DFT results

GGA-PBEsol predicts that the (010) facet of sodium lithium neptunium oxide (Na₂Li₂NpO₅) (Cm) (4.5 Å film) has an ionization energy of 3.12 eV. r2SCAN+SOC predicts that the (11-20) surface of ScCuSe2 (P3m1) (15.5 Å film) has an ionization energy of 4.96 eV.